Computed values

At the LAK on r²SCAN geometries level, an O atom (bonded to 4 In; 2.77 Å from the defect) at an O vacancy holding one H (charge -1; as H on metal; the missing O was bonded to 2 In and 1 Ga; nearest metals In at 1.6 Å, In at 2.1 Å, Ga at 2.4 Å, Zn at 3.6 Å and In at 3.9 Å) in a-In–Ga–Zn–O with cation ratio In:Ga:Zn = 10:1:1 (remark: such values missed their lab check; a learned potential made the glass; it may ionize in a larger cell; metals trap two of the electrons, and in HSE06 such forms are almost never as stable as charge +1) shows a nuclear quadrupole coupling constant C_Q of ¹⁷O of -2.28 MHz.

At the LAK on r²SCAN geometries level, an O atom (bonded to 3 Ga; to 2 Ga and 1 Zn without the defect; 3.12 Å from the defect) at interstitial H (charge -1; as H on metal; nearest metals Ga at 1.5 Å, Zn at 2.8 Å, Zn at 2.9 Å, Ga at 3.1 Å and Ga at 3.2 Å) in amorphous Ga-Zn oxide (Ga:Zn = 1:1) (remark: such values missed their lab check; a learned potential made the glass; usually not the lowest form at this charge) shows a nuclear quadrupole coupling constant C_Q of ¹⁷O of -5.08 MHz.

According to r²SCAN, an O atom (bonded to 1 In and 2 Ga; 2.90 Å from the defect) at an O vacancy with one H 2.7 Å away (charge -1; as H on metal; the missing O was bonded to 2 In and 1 Zn; the metals nearest to the vacant site are Zn at 1.7 Å, In at 1.7 Å, In at 2.3 Å, Zn at 3.2 Å and In at 3.3 Å) in amorphous InGaZnO4 of low density (5.53 g/cm³) (remark: such values missed their lab check; a learned potential made the glass; metals trap two of the electrons, and in HSE06 such forms are almost never as stable as charge +1) has a nuclear quadrupole coupling constant C_Q of ¹⁷O of 4.06 MHz and an EFG asymmetry parameter η of 0.32.

At the LAK on r²SCAN geometries level, an O atom (bonded to 2 In, 1 Ga and 1 Zn; 2.85 Å from the defect) at an O vacancy (charge +2; the missing O was bonded to 2 In and 2 Zn; nearest metals In at 2.4 Å, In at 2.4 Å, Zn at 2.6 Å, Zn at 3.4 Å and Zn at 3.5 Å) in a-In–Ga–Zn–O with cation ratio In:Ga:Zn = 2:1:3 (remark: such values missed their lab check; a learned potential made the glass) shows a nuclear quadrupole coupling constant C_Q of ¹⁷O of 1.85 MHz.

According to r²SCAN, an O atom (bonded to 2 In and 2 Zn; 3.55 Å from the defect) at an O vacancy (charge +2; the missing O was bonded to 2 In and 2 Zn; nearest metals In at 2.4 Å, In at 2.4 Å, Zn at 2.5 Å, Zn at 2.5 Å and Zn at 2.8 Å) in amorphous In-Zn-O with In:Zn = 1:2 (remark: such values missed their lab check; a learned potential made the glass; includes a lasting rearrangement of the glass) has a nuclear quadrupole coupling constant C_Q of ¹⁷O of -2.30 MHz and an EFG asymmetry parameter η of 0.75.

At the r²SCAN level, an O atom (bonded to 4 In; 3.71 Å from the defect) at interstitial H (charge +1; as a hydroxyl; nearest metals In at 2.6 Å, In at 2.6 Å, In at 2.6 Å, In at 2.8 Å and In at 3.2 Å) in amorphous In-Ga-O with In:Ga = 3:1 (remark: such values missed their lab check; a learned potential made the glass; includes a lasting rearrangement of the glass) shows a nuclear quadrupole coupling constant C_Q of ¹⁷O of -1.29 MHz and an EFG asymmetry parameter η of 0.71.

At the LAK on r²SCAN geometries level, an O atom (bonded to 2 Ga and 2 Zn; 3.81 Å from the defect) at an O vacancy with one H 2.6 Å away (charge -1; as H on metal; the missing O was bonded to 3 Ga; the metals nearest to the vacant site are Ga at 1.4 Å, Ga at 1.6 Å, Ga at 2.2 Å, Ga at 3.4 Å and Zn at 3.4 Å) in amorphous Ga-Zn-O with Ga:Zn = 2:1 (remark: such values missed their lab check; a learned potential made the glass; metals trap two of the electrons) shows a nuclear quadrupole coupling constant C_Q of ¹⁷O of 3.46 MHz.

According to LAK on r²SCAN geometries, an O atom (bonded to 1 In and 2 Ga; 2.09 Å from the defect) at an O vacancy holding two H (charge +2; as one H on metal and a hydroxyl; the missing O was bonded to 2 In and 1 Ga; nearest metals Ga at 1.9 Å, In at 2.7 Å, Ga at 3.0 Å, Ga at 3.2 Å and In at 3.4 Å) in amorphous In-Ga oxide (In:Ga = 1:2) (remark: such values missed their lab check; a learned potential made the glass) has a nuclear quadrupole coupling constant C_Q of ¹⁷O of 4.94 MHz.

At the HSE06 on r²SCAN geometries level, an O atom (bonded to 3 In and 1 Ga; 3.97 Å from the defect) at an O vacancy holding two H (charge 0; as two H on metals; the missing O was bonded to 2 In and 1 Ga; nearest metals Ga at 1.9 Å, In at 2.0 Å, In at 2.1 Å, In at 3.4 Å and In at 3.8 Å) in amorphous In-Ga-O with In:Ga = 2:1 (remark: such values missed their lab check; a learned potential made the glass; the structure isn't a minimum in HSE06; includes a lasting rearrangement of the glass) shows a nuclear quadrupole coupling constant C_Q of ¹⁷O of 2.66 MHz.

According to r²SCAN, an O atom (bonded to 1 In, 1 Ga and 2 Zn; 3.32 Å from the defect) at an O vacancy holding one H (charge -1; as H on metal; the missing O was bonded to 2 Ga; nearest metals Ga at 1.9 Å, Ga at 2.3 Å, Zn at 2.6 Å, Ga at 2.9 Å and Zn at 3.0 Å) in a-In–Ga–Zn–O with cation ratio In:Ga:Zn = 1:4:1 (remark: such values missed their lab check; a learned potential made the glass; metals trap two of the electrons, and in HSE06 such forms are almost never as stable as charge +1; the sign means little, as η is near 1) has a nuclear quadrupole coupling constant C_Q of ¹⁷O of -2.23 MHz and an EFG asymmetry parameter η of 0.99.

At the HSE06 on r²SCAN geometries level, an O atom (bonded to 4 Ga; 2.57 Å from the defect) at interstitial H (charge -1; as H on metal; nearest metals Ga at 1.6 Å, Ga at 2.8 Å, Ga at 2.9 Å, Ga at 3.0 Å and Ga at 3.2 Å) in amorphous Ga2O3 (a-Ga2O3) (remark: such values missed their lab check; a learned potential made the glass; usually not the lowest form at this charge) shows a nuclear quadrupole coupling constant C_Q of ¹⁷O of 3.39 MHz.

According to r²SCAN, an O atom (bonded to 2 In and 2 Zn; 2.48 Å from the defect) at an O vacancy holding one H (charge +1; as H on metal; the missing O was bonded to 2 In and 2 Zn; nearest metals In at 1.9 Å, Zn at 2.0 Å, Zn at 2.2 Å, In at 3.0 Å and Ga at 3.0 Å) in amorphous In-Ga-Zn oxide (In:Ga:Zn = 1:1:4) (remark: such values missed their lab check; a learned potential made the glass) has a nuclear quadrupole coupling constant C_Q of ¹⁷O of -2.69 MHz and an EFG asymmetry parameter η of 0.78.

At the HSE06 on r²SCAN geometries level, an O atom (bonded to 4 In at 2.10 to 2.39 Å) in amorphous In2O3 (a-In2O3) (quenched structure 5, no defects) (remark: such values missed their lab check; a learned potential made the glass) shows a nuclear quadrupole coupling constant C_Q of ¹⁷O of 2.28 MHz.

According to HSE06 on r²SCAN geometries, an O atom (bonded to 3 In and 1 Zn at 2.00 to 2.33 Å) in amorphous In-Zn oxide (In:Zn = 5:1) (defect-free, quenched sample 6) (remark: such values missed their lab check; a learned potential made the glass) has a nuclear quadrupole coupling constant C_Q of ¹⁷O of 4.04 MHz.

According to r²SCAN, an O atom (bonded to 2 In, 1 Ga and 1 Zn; 2.76 Å from the defect) at an O vacancy holding two H (charge 0; as two H on metals; the missing O was bonded to 2 In and 1 Zn; nearest metals Zn at 2.0 Å, In at 2.1 Å, Zn at 2.9 Å, In at 3.1 Å and Zn at 3.4 Å) in a-In–Ga–Zn–O with cation ratio In:Ga:Zn = 2:1:2 (remark: such values missed their lab check; a learned potential made the glass; includes a lasting rearrangement of the glass) has a nuclear quadrupole coupling constant C_Q of ¹⁷O of -2.38 MHz and an EFG asymmetry parameter η of 0.06.

At the HSE06 on r²SCAN geometries level, an O atom (bonded to 2 In and 1 Ga; 3.23 Å from the defect) at interstitial H (charge -1; as H on metal; nearest metals In at 1.9 Å, In at 2.2 Å, Ga at 2.8 Å, Zn at 2.9 Å and In at 2.9 Å) in a-In–Ga–Zn–O with cation ratio In:Ga:Zn = 3:1:1 (remark: such values missed their lab check; a learned potential made the glass; usually not the lowest form at this charge) shows a nuclear quadrupole coupling constant C_Q of ¹⁷O of -5.38 MHz.

At the r²SCAN level, an O atom (bonded to 2 In and 1 Zn; 2.91 Å from the defect) at an O vacancy holding two H (charge 0; as two H on metals; the missing O was bonded to 2 In, 1 Ga and 1 Zn; nearest metals Zn at 2.1 Å, Ga at 2.1 Å, In at 2.2 Å, In at 2.3 Å and In at 3.4 Å) in a-In–Ga–Zn–O with cation ratio In:Ga:Zn = 5:1:3 (remark: such values missed their lab check; a learned potential made the glass) shows a nuclear quadrupole coupling constant C_Q of ¹⁷O of 4.90 MHz and an EFG asymmetry parameter η of 0.61.

At the LAK on r²SCAN geometries level, an O atom (bonded to 1 Ga and 2 Zn; to 1 Ga and 3 Zn without the defect; 2.89 Å from the defect) at an O vacancy (charge 0; the missing O was bonded to 1 Ga and 3 Zn; nearest metals Zn at 1.4 Å, Zn at 1.8 Å, Zn at 1.8 Å, Ga at 3.2 Å and Zn at 3.2 Å) in amorphous Ga-Zn oxide (Ga:Zn = 1:2) (remark: such values missed their lab check; a learned potential made the glass; includes a lasting rearrangement of the glass; the sign means little, as η is near 1) shows a nuclear quadrupole coupling constant C_Q of ¹⁷O of -3.65 MHz.

According to LAK on r²SCAN geometries, an O atom (bonded to 1 Ga and 2 Zn; 2.93 Å from the defect) at an O vacancy (charge 0; the missing O was bonded to 2 In, 1 Ga and 1 Zn; nearest metals Ga at 1.6 Å, In at 1.9 Å, Zn at 2.3 Å, In at 2.7 Å and Ga at 3.0 Å) in amorphous In-Ga-Zn oxide (In:Ga:Zn = 1:1:2) (remark: such values missed their lab check; a learned potential made the glass; includes a lasting rearrangement of the glass) has a nuclear quadrupole coupling constant C_Q of ¹⁷O of 4.31 MHz.

According to LAK on r²SCAN geometries, an O atom (bonded to 2 Ga and 1 Zn; 3.59 Å from the defect) at interstitial H (charge -1; as a hydroxyl; nearest metals In at 2.5 Å, In at 2.6 Å, Ga at 2.6 Å, In at 2.6 Å and In at 2.8 Å) in amorphous In-Ga-Zn oxide (In:Ga:Zn = 3:2:1) (remark: such values missed their lab check; a learned potential made the glass; it may ionize in a larger cell; metals trap two of the electrons, and in HSE06 such forms are almost never as stable as charge +1) has a nuclear quadrupole coupling constant C_Q of ¹⁷O of 5.04 MHz.

At the r²SCAN level, an O atom (bonded to 2 In and 1 Ga; 3.35 Å from the defect) at an O vacancy holding one H (charge -1; as H on metal; the missing O was bonded to 1 In and 2 Ga; nearest metals Ga at 1.3 Å, Ga at 1.8 Å, In at 2.4 Å, Ga at 3.1 Å and Ga at 3.6 Å) in amorphous In-Ga-O with In:Ga = 1:5 (remark: such values missed their lab check; a learned potential made the glass; the structure isn't a minimum in HSE06; it may ionize in a larger cell; metals trap two of the electrons, and in HSE06 such forms are almost never as stable as charge +1) shows a nuclear quadrupole coupling constant C_Q of ¹⁷O of 4.25 MHz and an EFG asymmetry parameter η of 0.47.

At the HSE06 on r²SCAN geometries level, an O atom (bonded to 2 In, 1 Ga and 1 Zn; 2.98 Å from the defect) at an O vacancy holding one H (charge -1; as H on metal; the missing O was bonded to 2 In, 1 Ga and 1 Zn; nearest metals In at 2.1 Å, Zn at 2.1 Å, Ga at 2.3 Å, In at 2.9 Å and Ga at 3.4 Å) in a-In–Ga–Zn–O with cation ratio In:Ga:Zn = 2:3:1 (remark: such values missed their lab check; a learned potential made the glass; it may ionize in a larger cell; metals trap two of the electrons, and in HSE06 such forms are almost never as stable as charge +1) shows a nuclear quadrupole coupling constant C_Q of ¹⁷O of 5.34 MHz.

At the HSE06 on r²SCAN geometries level, an O atom (bonded to 3 In and 1 Zn; 2.65 Å from the defect) at an O vacancy holding two H (charge 0; as two H on metals; the missing O was bonded to 3 In; nearest metals In at 2.1 Å, In at 2.2 Å, In at 2.2 Å, In at 3.0 Å and In at 3.4 Å) in a-In–Ga–Zn–O with cation ratio In:Ga:Zn = 4:1:1 (remark: such values missed their lab check; a learned potential made the glass) shows a nuclear quadrupole coupling constant C_Q of ¹⁷O of -1.49 MHz.

At the HSE06 on r²SCAN geometries level, an O atom (bonded to 2 In and 1 Ga; 3.14 Å from the defect) at an O vacancy (charge 0; the missing O was bonded to 1 In, 1 Ga and 1 Zn; nearest metals Ga at 1.7 Å, Zn at 1.9 Å, In at 2.4 Å, Zn at 3.0 Å and Zn at 3.5 Å) in a-In–Ga–Zn–O with cation ratio In:Ga:Zn = 4:2:3 (remark: such values missed their lab check; a learned potential made the glass) shows a nuclear quadrupole coupling constant C_Q of ¹⁷O of 4.57 MHz.

According to HSE06 on r²SCAN geometries, an O atom (neighbours Ga at 1.97 Å (which has 5 O), In at 2.08 Å (5 O), In at 2.14 Å (5 O), In at 2.33 Å (7 O); 3.69 Å from the defect) at interstitial H (charge -1; as H on metal; nearest metals Ga at 1.8 Å, In at 1.9 Å, In at 3.0 Å, In at 3.6 Å and In at 3.7 Å) in amorphous In-Ga-O with In:Ga = 1:1 (remark: such values missed their lab check; a learned potential made the glass; usually not the lowest form at this charge; includes a lasting rearrangement of the glass) has a nuclear quadrupole coupling constant C_Q of ¹⁷O of 2.91 MHz and an EFG asymmetry parameter η of 0.63.

According to r²SCAN, an O atom (bonded to 3 Ga at 1.80 to 2.25 Å) in amorphous Ga-Zn-O with Ga:Zn = 5:1 (quenched structure 6, no defects) (remark: such values missed their lab check; a learned potential made the glass) has a nuclear quadrupole coupling constant C_Q of ¹⁷O of 4.95 MHz and an EFG asymmetry parameter η of 0.46.

According to HSE06 on r²SCAN geometries, an O atom (bonded to 2 Ga and 1 Zn at 1.83 to 1.96 Å) in a-In–Ga–Zn–O with cation ratio In:Ga:Zn = 1:3:2 (quenched structure 8, no defects) (remark: such values missed their lab check; a learned potential made the glass) has a nuclear quadrupole coupling constant C_Q of ¹⁷O of 6.15 MHz.

According to LAK on r²SCAN geometries, an O atom (bonded to 1 In and 3 Zn; 3.14 Å from the defect) (the lower in coupling of 2 such) at an O vacancy (charge 0; the missing O was bonded to 1 In, 1 Ga and 2 Zn; nearest metals Ga at 1.4 Å, Zn at 1.6 Å, Zn at 1.7 Å, In at 2.7 Å and Zn at 3.3 Å) in amorphous In-Ga-Zn oxide (In:Ga:Zn = 5:1:6) (remark: such values missed their lab check; a learned potential made the glass) has a nuclear quadrupole coupling constant C_Q of ¹⁷O of -2.53 MHz.

At the LAK on r²SCAN geometries level, an O atom (bonded to 1 In and 3 Zn; 3.93 Å from the defect) at an O vacancy (charge +2; the missing O was bonded to 4 Zn; nearest metals Zn at 1.9 Å, Zn at 2.1 Å, Zn at 2.4 Å, Zn at 2.9 Å and Zn at 2.9 Å) in amorphous In-Zn-O with In:Zn = 1:3 (remark: such values missed their lab check; a learned potential made the glass) shows a nuclear quadrupole coupling constant C_Q of ¹⁷O of -1.36 MHz.

According to r²SCAN, an O atom (bonded to 2 In and 1 Zn at 1.99 to 2.14 Å) in amorphous In-Zn-O with In:Zn = 1:1 (quenched structure 5, no defects) (remark: such values missed their lab check; a learned potential made the glass) has a nuclear quadrupole coupling constant C_Q of ¹⁷O of 5.04 MHz and an EFG asymmetry parameter η of 0.37.

According to HSE06 on r²SCAN geometries, an O atom (bonded to 2 In and 1 Zn; 3.50 Å from the defect) at an O vacancy (charge +2; the missing O was bonded to 4 In; nearest metals In at 2.4 Å, In at 2.5 Å, In at 2.5 Å, In at 2.7 Å and Zn at 3.5 Å) in amorphous In-Zn-O with In:Zn = 2:1 (remark: such values missed their lab check; a learned potential made the glass) has a nuclear quadrupole coupling constant C_Q of ¹⁷O of 5.31 MHz.

According to LAK on r²SCAN geometries, an O atom (bonded to 2 In and 1 Zn; 3.61 Å from the defect) at interstitial H (charge +1; as a hydroxyl; nearest metals Zn at 2.4 Å, Zn at 2.4 Å, Zn at 2.5 Å, Zn at 2.8 Å and Zn at 2.8 Å) in amorphous In-Zn oxide (In:Zn = 1:5) (remark: such values missed their lab check; a learned potential made the glass) has a nuclear quadrupole coupling constant C_Q of ¹⁷O of 4.72 MHz.